γ-InSe, lead-on-selenium substitution (Pb_Se) (site 2 of 2), 1 out of 14; HISS; calculated largest gap near EF 0.548 eV; calculated occupied-unoccupied gap 0.548 eV [measured: undoped InSe (γ, R3m): band gap = 1.26 eV (single crystal, 300 K, direct)]
GaAl3Ir2Zr2 (Cm); SevenNet-l3i5 (machine-learned potential); ΔHf -0.82 eV/atom
NiF3, thin film exposing the (11-20) face, t ≈ 10 Å, outermost F atoms replaced with Cl; HSE03; net magnetic moment μ 0.38 μB/atom
ZnMg2N2 (C2/m); r2SCAN; minimum interatomic distance 1.899 Å
Nb2WSi3C6 (P3m1), neutral C vacancy (site 5 of 6), 48-atom cell, from the pure elements; SG4 (remark: doubtful: it includes the strain energy of another functional's geometry); E_form 0.83 eV
CuSiO3 (Pmma), titanium-on-silicon substitution (Ti_Si), Ti doping level: 25%; mBEEF (remark: not the ground state); net spin magnetisation per cell 4 μB; maximum site-projected spin moment 0.708 μB
BaSr5O6 (C2/m); SevenNet-l3i5 (machine-learned potential) (remark: without LO-TO splitting); highest-frequency Γ mode without LO–TO splitting 405 cm^-1
Sc2ZrPd (P4/mmm), (110) surface, 7.0 Å film; r2SCAN; mean nearest-neighbour (NN) spacing 2.833 Å; separation of the film's two opposite outermost atomic planes 4.562 Å; minimum interatomic distance 2.736 Å
GaIn7AsSb7 (Cm); PBEsol; calculated occupied-unoccupied gap 0.000 eV
CoNi4 (R-3m), neutral Ni vacancy (next to 3 Co and 9 Ni), 35-atom cell, Co-rich; PBEsol; E_form 1.83 eV
BaSr (Fd-3m), (110) surface, 10.1 Å film; r2SCAN; WF 2.45 eV
stannite-type HgCu2SiTe4, ruthenium-on-mercury substitution (Ru_Hg), 1 out of 4; PBEsol; substitutional energy 1.83 eV
Ba3RaF8 (Pm-3m); HSE06; mass density 5.358 g/cc; mean nearest-neighbour (NN) spacing 2.701 Å; length of lattice vector a 6.256 Å; average bond length from Ra to its 8 closest atoms 2.745 Å; average bond length from Ba to its 8 closest atoms 2.697 Å
CdHgZn2Te4 (I-4); LDA; effective mass of electrons 0.05 m_e
Mg2BaAs2O8 (R-3), molybdenum-on-arsenic substitution (Mo_As), 1 out of 8; PBEsol; calculated largest gap near EF 3.744 eV; calculated occupied-unoccupied gap 0.000 eV
CdZnFr2SbAs (Cm); r2SCAN; transverse sound velocity vt of the polycrystalline aggregate 1.582 km/s; Debye characteristic temperature from elastic data 156.6 K
Ga3InPSb3(010) surface (P1), 6.4 Å thin film; HSE06; ionisation energy 5.10 eV
Al12NbTaTi2 (P4/mmm); BEEF-vdW (remark: doubtful: it includes the strain energy of another functional's geometry); ΔHf -0.40 eV/atom
LaAuAl5Ga (P4mm); PBEsol; average volume per atom 19.6 Å³ per atom
PdScY(10-10) surface (P-62m), 6.1 Å thin film; r2SCAN; mean nearest-neighbour (NN) spacing 2.749 Å; separation of the film's two opposite outermost atomic planes 4.794 Å; minimum interatomic distance 2.567 Å
AcHO2(100) surface (P2_1), 12.7 Å thin film; r2SCAN; γ_surf 0.56 J/m^2
Ga3Ti2(100) surface (P4/m), 21.7 Å thin film; vdW-DF3-opt1; D(E) averaged from about 0.2 eV below to about 0.2 eV above EF 0.597 states/eV per atom
Ga2In2N3As(11-20) surface (R3m), 8.9 Å thin film; r2SCAN; CBM depth below vacuum 4.64 eV
ZrTa4C3 (P63/mmc); PBEsol; ΔHf -0.55 eV/atom